Relaxed structures from a DFT study of the aqueous cleavage of the Ti-N bond of TiF3-NHTi(OH)3 (a cluster model of the oxidised surface of a nitride of Ti) by H2O2 (keeping its O-O bond); 3 further explicit waters

They can include metastable forms and fragments. Learned potentials proposed many of the starting structures.

The reactants' complex (3 F, 12 H, 1 N, 8 O and 2 Ti atoms, singlet), relaxed in B3LYP-D4 in a continuum of water:
26
pbc="F F F"
O -3.019 -1.64 -0.021
Ti -1.396 -0.922 -0.361
O -1.108 0.439 -1.603
O -0.666 -2.195 -1.423
N -0.023 -1.311 1.176
Ti 1.729 -0.19 1.351
F 0.849 0.679 2.708
F 3.198 -0.422 2.397
F 2.4 -1.455 0.131
O 1.745 -1.026 -2.445
O 1.447 0.385 -2.393
O 1.813 1.209 0.216
O -1.941 0.742 0.91
O -0.374 2.856 0.723
H -3.822 -1.136 0.194
H -1.403 1.349 -1.436
H 0.149 -1.999 -1.934
H 0.243 -2.296 1.078
H 0.464 2.397 0.486
H 0.464 0.404 -2.195
H 1.826 1.019 -0.758
H -1.374 1.572 0.888
H -0.597 3.4 -0.048
H -0.53 -1.224 2.063
H 2.097 -1.21 -1.54
H -2.17 0.574 1.837

The products' complex (3 F, 12 H, 1 N, 8 O and 2 Ti atoms, singlet), relaxed in B3LYP-D4 in a continuum of water:
26
pbc="F F F"
O 3.155 -1.183 1.515
Ti 1.635 -0.583 0.718
O 1.645 0.599 -0.648
O 0.118 -1.221 1.45
N 1.617 -2.202 -0.721
Ti -2.27 1.763 0.334
F -3.2 2.52 -1.095
F -2.225 -0.09 0.73
F -3.685 2.032 1.457
O -0.828 2.144 1.491
O -1.175 3.244 0.591
O -1.009 1.049 -1.307
O 1.583 1.156 1.999
O -1.119 -1.528 -1.919
H 4.043 -0.897 1.242
H 0.764 0.91 -0.965
H -0.764 -0.85 1.198
H 0.749 -2.137 -1.271
H -1.365 -1.723 -2.837
H 0.739 1.654 1.808
H -1.113 0.084 -1.564
H -1.785 -1.986 -1.38
H 1.577 0.971 2.952
H 2.403 -2.162 -1.376
H 1.635 -3.125 -0.28
H -1.126 1.565 -2.121

An intermediate (3 F, 12 H, 1 N, 8 O and 2 Ti atoms, singlet), relaxed in B3LYP-D4 in a continuum of water:
26
pbc="F F F"
O -1.368 -0.089 1.17
Ti -0.944 -1.079 -0.578
O 0.577 -2.128 0.347
O 0.184 -1.237 -2.333
N -1.581 0.677 -1.5
Ti -0.061 2.22 -1.429
F -1.472 3.429 -1.473
F 0.604 1.242 -2.936
F 1.149 3.562 -1.823
O -0.016 2.086 0.453
O 0.913 1.151 -0.193
O 2.081 -0.452 1.665
O -2.12 -2.196 -0.727
O -0.121 -0.964 3.3
H -1.011 0.839 1.104
H 1.258 -1.604 0.874
H 0.491 -0.361 -2.694
H -2.435 1.019 -1.047
H 0.776 -0.75 2.962
H -0.974 -0.465 2.022
H 0.934 -1.853 -2.356
H -0.247 -0.398 4.077
H 1.834 0.274 1.044
H -1.85 0.493 -2.472
H 0.354 -2.927 0.852
H 3.049 -0.486 1.69

An intermediate (3 F, 12 H, 1 N, 8 O and 2 Ti atoms, singlet), relaxed in B3LYP-D4 in a continuum of water:
26
pbc="F F F"
O 2.055 0.543 0.636
Ti 0.274 -0.284 1.38
O -0.504 1.629 0.824
O 0.873 -1.999 0.768
N -1.674 -0.812 0.798
Ti -2.061 -1.244 -1.268
F -2.382 -1.279 -3.085
F -1.168 0.414 -1.529
F -3.83 -1.271 -0.859
O -0.31 -2.368 -1.379
O -1.559 -3.017 -1.016
O 1.588 0.286 -1.956
O 0.34 -0.234 3.016
O 1.668 3.231 1.059
H 2.016 0.452 -0.365
H -0.812 1.582 -0.104
H 0.243 -2.315 -0.472
H -1.971 -1.637 1.33
H 1.908 3.879 0.377
H 2.153 1.508 0.813
H 1.057 -2.742 1.361
H 1.838 3.671 1.907
H 0.61 0.309 -1.915
H -2.314 -0.064 1.082
H 0.158 2.363 0.877
H 1.803 -0.602 -2.284

An intermediate (3 F, 12 H, 1 N, 8 O and 2 Ti atoms, singlet), relaxed in B3LYP-D4 in a continuum of water:
26
pbc="F F F"
O 0.553 -2.972 0.388
Ti 0.357 -1.304 -0.275
O -1.77 -1.315 0.097
O -0.309 -2.236 -2.11
N 0.299 -0.181 1.451
Ti -0.7 1.732 1.818
F 0.919 2.432 1.128
F -0.952 1.002 3.52
F -1.102 3.395 2.522
O -1.64 1.881 0.172
O -2.339 1.048 1.155
O 2.096 1.765 -1.195
O 2.049 -0.891 -0.68
O -0.237 0.373 -1.487
H -0.129 -3.645 0.545
H -2.13 -0.476 0.504
H 0.537 0.961 -1.65
H -0.096 -0.794 2.171
H -0.316 -1.684 -2.909
H 2.34 0.025 -0.913
H 0.093 -3.087 -2.352
H -0.881 0.946 -0.983
H 1.781 2.153 -0.348
H 1.275 -0.033 1.727
H -2.336 -1.53 -0.662
H 2.637 2.437 -1.635

An intermediate (3 F, 12 H, 1 N, 8 O and 2 Ti atoms, singlet), relaxed in B3LYP-D4 in a continuum of water:
26
pbc="F F F"
O 0.438 -0.426 -1.813
Ti 1.26 1.078 -0.56
O 0.486 2.322 -1.606
O 2.941 0.59 -1.867
N -0.3 1.038 0.767
Ti -1.975 -0.369 0.94
F -1.853 -0.234 2.796
F -0.445 -1.674 1.069
F -1.901 -0.784 -0.959
O -3.803 0.092 0.836
O -2.937 1.228 0.657
O 1.811 -0.717 0.488
O 2.451 2.047 0.377
O -2.932 -2.335 1.229
H -0.519 -0.616 -1.566
H -0.277 2.252 -2.201
H -3.744 -2.515 0.728
H 0.127 0.944 1.694
H 3.828 0.646 -1.476
H 0.89 -1.285 -1.817
H 2.938 -0.203 -2.427
H -2.317 -3.058 1.024
H 0.97 -1.198 0.774
H -0.717 1.972 0.753
H 3.242 1.777 0.87
H 2.339 -0.574 1.29

An intermediate (3 F, 12 H, 1 N, 8 O and 2 Ti atoms, singlet), relaxed in B3LYP-D4 in a continuum of water:
26
pbc="F F F"
O -2.079 0.345 -0.257
Ti -0.622 1.339 -0.806
O -0.29 2.223 0.768
O -0.77 2.74 -1.959
N 1.141 0.329 -0.735
Ti 1.336 -1.83 -0.148
F 2.963 -1.864 -0.937
F 1.266 -3.635 0.199
F 0.243 -2.039 -1.691
O -0.939 -1.866 0.64
O -1.263 -1.899 2.035
O 1.721 -1.242 1.503
O -0.808 0.165 -2.668
O -0.007 0.384 2.771
H -2.886 0.244 -0.787
H 0.377 2.918 0.888
H -0.682 3.655 -1.647
H 1.56 0.353 -1.671
H -0.153 1.131 2.14
H -0.853 -1.062 2.386
H 1.219 -0.604 2.071
H 0.006 0.76 3.664
H -0.485 -0.753 -2.493
H 1.792 0.823 -0.119
H -1.484 -1.105 0.281
H -0.301 0.492 -3.428

An intermediate (3 F, 12 H, 1 N, 8 O and 2 Ti atoms, singlet), relaxed in B3LYP-D4 in a continuum of water:
26
pbc="F F F"
O 0.027 -1.896 0.422
Ti 1.044 -0.784 -0.295
O 1.392 -1.477 -1.985
O 1.296 0.632 1.354
N -0.361 0.69 -0.857
Ti -2.194 1.239 0.116
F -3.051 0.284 -1.26
F -2.194 2.857 -0.68
F -3.775 1.423 1.041
O -2.257 -0.897 0.98
O -3.189 -1.784 0.34
O 2.834 0.801 -1.075
O 2.884 -1.49 0.616
O -1.141 1.537 1.638
H 2.729 1.707 -0.742
H -1.517 1.469 2.53
H 0.401 1.016 1.598
H -0.622 0.472 -1.823
H 1.673 0.256 2.164
H -3.355 -1.304 -0.503
H 2.866 0.888 -2.04
H 0.978 -2.308 -2.262
H 3.684 -1.093 0.23
H 0.18 1.56 -0.922
H -1.355 -1.347 0.811
H 3.022 -2.452 0.603

The products' complex (3 F, 12 H, 1 N, 8 O and 2 Ti atoms, singlet), relaxed in B3LYP-D4 in a continuum of water:
26
pbc="F F F"
O 1.514 -1.711 2.328
Ti -0.385 -1.099 0.815
O -1.494 -0.676 -0.342
O -1.352 -1.803 2.234
N 0.142 -3.047 -0.007
Ti -0.021 2.77 -1.879
F -0.863 3.167 -3.467
F 0.482 4.567 -1.714
F -0.136 2.705 0.001
O 1.727 2.312 -2.276
O 0.866 1.137 -2.27
O -1.804 1.589 -1.647
O -0.144 0.792 1.779
O 1.357 -0.439 -0.228
H 2.122 -0.977 2.511
H 1.167 -1.966 3.197
H -2.318 -1.878 2.179
H 0.502 -2.971 -0.962
H 2.126 -0.113 0.264
H -0.148 1.557 1.147
H -2.233 1.37 -2.49
H 1.205 0.191 -0.997
H -0.806 0.991 2.461
H 0.865 -3.508 0.551
H -0.662 -3.68 -0.04
H -1.71 0.722 -1.147

The reactants' complex (3 F, 12 H, 1 N, 8 O and 2 Ti atoms, singlet), relaxed in B3LYP-D4 in a continuum of water:
26
pbc="F F F"
O -2.201 0.856 0.194
Ti -0.818 1.208 -0.968
O 0.161 -1.961 -0.393
O -1.198 2.925 -1.444
N 0.601 0.884 0.466
Ti 1.795 -0.979 0.569
F 3.082 -0.029 1.416
F 2.8 -2.509 0.403
F 2.291 -0.48 -1.199
O -2.131 -1.707 1.051
O -1.785 -1.544 2.442
O 0.86 -1.451 2.123
O -1.052 -0.212 -2.109
O 0.987 1.582 -2.178
H -2.472 1.434 0.926
H -0.157 -1.532 -1.223
H -1.966 3.386 -1.068
H 1.304 1.627 0.401
H 1.448 2.422 -2.021
H -0.786 -1.503 2.401
H 1.296 -1.302 2.978
H 1.639 0.865 -1.989
H -0.661 -2.027 0.162
H 0.177 0.977 1.392
H -2.251 -0.766 0.743
H -0.962 -0.165 -3.075

The reactants' complex (3 F, 12 H, 1 N, 8 O and 2 Ti atoms, singlet), relaxed in B3LYP-D4 in a continuum of water:
26
pbc="F F F"
O -2.355 0.66 0.317
Ti -0.996 1.138 -0.841
O 0.031 -2.036 -0.374
O -1.402 2.882 -1.115
N 0.466 0.771 0.528
Ti 1.78 -1.024 0.491
F 0.919 -1.493 2.087
F 2.644 -2.639 0.335
F 2.133 -0.567 -1.289
O -2.154 -1.826 1.285
O -1.717 -1.604 2.64
O 3.1 -0.06 1.259
O -1.212 -0.23 -2.049
O 0.772 1.583 -2.101
H -2.736 1.265 0.973
H -0.35 -1.582 -1.16
H -1.115 3.42 -1.871
H 1.127 1.554 0.509
H 1.248 2.406 -1.906
H -0.736 -1.553 2.54
H 3.081 0.478 2.067
H 1.427 0.855 -2
H -0.736 -2.114 0.246
H 0.054 0.778 1.465
H -2.314 -0.897 0.948
H -0.955 -0.165 -2.983
